Computed values

- AlMgKF₆ (space group F-43m, cubic): G₀W₀@r2SCAN offset of the lowest direct bandgap above the fundamental bandgap in one-shot GW before excitonic corrections 0.00 eV